- bare Pt(111), reaction Ru(tmm)(CO)3 → C7H5O3Ru* + H* (by C-H scission; Ru(tmm)(CO)3 = tricarbonyl(trimethylenemethane)ruthenium) at a full inhibitor layer of butanal (bound by butanal → C4H7O* + ½ H2; 5.4 per nm²), 1.67 nm² cell: rev-vdW-DF2//r2SCAN+rVV10 (remark: not checked against measurements; a higher saddle may lie on the way; an unconfirmed saddle; the inhibitors move aside, over an unknown barrier; the reference layer relaxed to a lower form) E_TS − E(separated reactants) 3.13 eV, activation energy from the adsorbed state 3.47 eV, inhibitor-induced shift in transition-state energy (inhibited minus uninhibited surface, each at its best site) 5.46 eV
- hydroxylated monoclinic ZrO2(-111), with 4.5 bridging OH per nm², carrying the product of O-H* + Mo(NMe2)4 → O-Mo(NMe2)3* + HNMe2, H2 adsorbed, 1.33 nm² cell, gas at 10 Pa: transition-state theory on ωB97M-V//r2SCAN+rVV10 (remark: not checked against measurements; a bond of the adsorbed molecule is much longer than in the gas; includes a rearrangement of the surface; the precursor's own reaction is doubtful) log10(equilibrium coverage) of the molecularly adsorbed species at 250 °C, as a fraction of sites and with reactions neglected -11.7
- TiN (100), bare, bis(ethylcyclopentadienyl)ruthenium adsorbed on a full inhibitor layer of diethyl sulfide (bound by Et2S → C2H5S* + C2H5*; 2.2 per nm²), 1.78 nm² supercell: transition-state theory on r2SCAN+rVV10 (remark: not checked against measurements; with estimated vibrations) activation energy for molecular desorption from the Arrhenius equation at 250 °C 0.71 eV, log10 of the prefactor of molecular desorption in s⁻¹ at 250 °C 18.2, log10 of the molecular desorption rate constant in s⁻¹ at 150 °C 9.7, log10 of the molecular desorption rate constant in s⁻¹ at 250 °C 11.4, log10 of the molecular desorption rate constant in s⁻¹ at 350 °C 12.5
- pristine Cu(110), reaction Ru(tmm)(CO)3 → Ru(tmm)(CO)2* + CO* (Ru(tmm)(CO)3 = tricarbonyl(trimethylenemethane)ruthenium) at a full inhibitor layer of (dimethylamino)trimethylsilane (bound by SiMe3(NMe2) → SiC5H14N* + ½ H2; 1.9 per nm²), 1.08 nm² supercell: rev-vdW-DF2//r2SCAN+rVV10 (remark: not checked against measurements) reaction energy with the products still adsorbed, referenced to the separated reactants 0.55 eV
- amorphous Al2O3 with 7.2 OH per nm², reaction C10H23Si* + H2 → C10H24Si + H* at a full inhibitor layer of (dimethylamino)dimethyl(octyl)silane (bound by SiMe2(nOct)(NMe2) + H* → SiC10H23* + C2H7N; 2.7 per nm²), 1.11 nm² cell: optB88-vdW//r2SCAN+rVV10 (remark: r2SCAN+rVV10 missed its lab check on layers' densities and losses; a lower path may exist; crowded by its periodic images; includes a surface proton's move; one patch of a glass that a learned potential made; other bonds change too; the slab has a lower form) activation energy from the adsorbed state 2.46 eV
- a-HfO2 with an OH site density of 6.7 sites/nm², reaction HfCl4 → HfCl3* + Cl* at a full inhibitor layer of pinacolborane (bound by HBpin + H* → BC6H12O2* + H2; 3.3 per nm²), 1.19 nm² supercell: ωB97M-V//r2SCAN+rVV10 (remark: not checked against measurements; one patch of a glass that a learned potential made; the top may be a constrained point on the way into the layer) E_TS − E(separated reactants) 2.68 eV, inhibitor-induced shift in transition-state energy (inhibited minus uninhibited surface, each at its best site) 5.22 eV
- a-SiO2 with an OH site density of 4.1 sites/nm², reaction O-[C6H15Si]* + Ru(EtCp)2 → O-Ru(EtCp)* + [C6H15Si]EtCp (Ru(EtCp)2 = bis(ethylcyclopentadienyl)ruthenium) at a full inhibitor layer of (tert-butyl)(dimethylamino)dimethylsilane (bound by SiMe2(tBu)(NMe2) + H* → SiC6H15* + C2H7N; 2.1 per nm²), less one molecule per cell,, 1.45 nm² slab cell, gas phase at 10 Pa: transition-state theory on r2SCAN+rVV10 (remark: not checked against measurements; from a constrained structure, not a true saddle; one patch of a glass that a learned potential made; the slab has a lower form; with estimated vibrations) log10 A (s⁻¹), reaction from the adsorbed state, 250 °C 11.1, log10 of the rate constant from the adsorbed state in s⁻¹ at 250 °C -37.8
- pristine W(110), reaction Hf(MeCp)2Me(OMe) → C14H19HfO* + H* (by C-H scission; Hf(MeCp)2Me(OMe) = methoxo(methyl)bis(methylcyclopentadienyl)hafnium) at a full inhibitor layer of aniline (bound by aniline → C6H6N* + ½ H2; 2.7 per nm²), 1.48 nm² slab cell, gas phase at 10 Pa: transition-state theory on rev-vdW-DF2//r2SCAN+rVV10 (remark: not checked against measurements; assumes that the H is carried off; with estimated vibrations) common logarithm of the net per-site reaction rate in s⁻¹ at 150 °C, competition from other reactions ignored -3.9, common logarithm of the net per-site reaction rate in s⁻¹ at 250 °C, competition from other reactions ignored -4.0, common logarithm of the net per-site reaction rate in s⁻¹ at 350 °C, competition from other reactions ignored -4.0
- model native oxide of Mo: a-MoO3, 4.1 OH nm⁻², reaction Ru(EtCp)2 → C14H17Ru* + H* (by C-H scission; Ru(EtCp)2 = bis(ethylcyclopentadienyl)ruthenium) at a full inhibitor layer of (dimethylamino)trimethylsilane (bound by SiMe3(NMe2) + H* → SiC3H9* + C2H7N; 2.7 per nm²), less one molecule per cell,, 1.46 nm² supercell: rev-vdW-DF2//r2SCAN+rVV10 (remark: not checked against measurements; a lower path may exist; a surface atom is drawn up, over an unknown barrier; from a constrained structure, not a true saddle; one patch of a glass that a learned potential made) E_TS − E(separated reactants) 0.22 eV, activation energy from the adsorbed state 1.29 eV, inhibitor-induced shift in transition-state energy (inhibited minus uninhibited surface, each at its best site) -0.03 eV
- pristine Co(0001), reaction [C4H9O3P]H* + MoCl5 → [C4H9O3P]MoCl4* + HCl at a full inhibitor layer of butylphosphonic acid (bound by BuPO3H2 → PC4H10O3* + ½ H2; 5.4 per nm²), less one molecule per cell,, 1.47 nm² supercell: optB88-vdW//r2SCAN+rVV10 (remark: not checked against measurements; its electronic state is in doubt) reaction energy with the products still adsorbed, referenced to the separated reactants -0.61 eV
- a-Si3N4 (F: 4.3 nm⁻², NH: 4.3 nm⁻²), reaction N-H* + Hf(NEtMe)4 → N-Hf(NEtMe)3* + HNEtMe (Hf(NEtMe)4 = tetrakis(ethylmethylamido)hafnium), 1.16 nm² supercell: optB88-vdW//r2SCAN+rVV10 (remark: not checked against measurements; its edge-sharing tetrahedra may be unusually reactive; one patch of a glass that a learned potential made; the slab has a lower form) reaction energy with the products still adsorbed, referenced to the separated reactants -1.83 eV, ΔE, separated reactants → separated products -1.22 eV, ΔE_des (gaseous product) 0.61 eV
- amorphous Ta2O5 carrying chemisorbed O-MoH(C5H5)2* (from MoCp2H2 + O-H*, H2 eliminated), 4.7 OH per nm², reaction MoH(C5H5)2* + H2 → MoH2(C5H5)2* + H* (with that H on an atom that held the fragment, and then MoC10H12 leaves to the gas), 1.27 nm² slab cell, gas phase at 10 Pa: transition-state theory on optB88-vdW//r2SCAN+rVV10 (remark: not checked against measurements; a lower path may exist; one patch of a glass that a learned potential made; the precursor's own reaction is doubtful; the slab has a lower form) activation energy of the reaction from the adsorbed state, from the local Arrhenius slope at 250 °C 1.12 eV, log10 of the rate constant from the adsorbed state in s⁻¹ at 250 °C 0.8, log10(k_−1/s⁻¹) for the reverse step at 250 °C 2.9, decadic logarithm of the reaction probability per incident molecule at 250 °C -12.1
- pristine Ru(0001), RuO4 adsorbed on a full inhibitor layer of benzaldehyde (bound by benzaldehyde → C7H5O* + ½ H2; 2.5 per nm²), 1.57 nm² supercell: r2SCAN+rVV10 (remark: not checked against measurements) molecular adsorption energy (negative if bound) -1.98 eV
- native oxide of Co metal (wurtzite CoO(0001) model, 5.7 bridging OH groups per nm²), reaction [C2H5O]* + Ru(tmm)(CO)3 → [C2H5O]Ru(tmm)(CO)2* + CO (Ru(tmm)(CO)3 = tricarbonyl(trimethylenemethane)ruthenium) at a full inhibitor layer of ethanol (bound by EtOH + OH* → C2H5O* + H2O; 5.7 per nm²), less one molecule per cell,, 1.40 nm² slab cell, gas phase at 10 Pa: transition-state theory on HSE06-D3(BJ)//r2SCAN+rVV10 (remark: not checked against measurements; from a constrained structure, not a true saddle; other bonds change too; the final products' energy is unknown; with estimated vibrations) common logarithm of the net per-site reaction rate in s⁻¹ at 150 °C, competition from other reactions ignored -39.9, common logarithm of the net per-site reaction rate in s⁻¹ at 250 °C, competition from other reactions ignored -32.4, common logarithm of the net per-site reaction rate in s⁻¹ at 350 °C, competition from other reactions ignored -27.3
- Si(100)-(2×1), with one NH2 and one H on each dimer, and every NH2 on the same side of the row, reaction N-H* + MoO2Cl2 → N-MoOCl2(OH)*, 1.18 nm² cell, gas at 10 Pa: transition-state theory on r2SCAN+rVV10 (remark: this method missed its lab check on sticking probabilities; a spin crossing wasn't calculated; other bonds change too; the product can fall back, so it assumes a further step that takes 1 s; the saddle may be that of another motion) common logarithm of the net per-site reaction rate in s⁻¹ at 150 °C, competition from other reactions ignored -3.7, common logarithm of the net per-site reaction rate in s⁻¹ at 250 °C, competition from other reactions ignored -3.0, common logarithm of the net per-site reaction rate in s⁻¹ at 350 °C, competition from other reactions ignored -2.4, common logarithm of the net per-site reaction rate in s⁻¹ at 450 °C, competition from other reactions ignored -2.1
- Si(110) fully terminated by H, one per topmost Si atom, versus a-SiO2 bearing 4.1 OH nm⁻², initial uptake of Ge2H6 with no inhibitor, precursor pressure of 10 Pa: transition-state theory on HSE06-D3(BJ)//r2SCAN+rVV10 (no better than guessing on published processes) (remark: r2SCAN+rVV10 missed its lab check on sticking probabilities; first steps on ideal surfaces, not a film's selectivity; one patch of a glass that a learned potential made; the slab has a lower form; this approach missed its lab check on selectivity; uptake on H-terminated Si(110) is rough) log10 of the uptake rate on Si(110):H relative to that on SiO2, 500 °C -5.0, log10 of the uptake rate on Si(110):H relative to that on SiO2, 600 °C -4.3